DFT-PBEsol run on CuBiIn4Se8 in R3m, rhombohedral finished: calculated HOMO-LUMO gap = 0.000 eV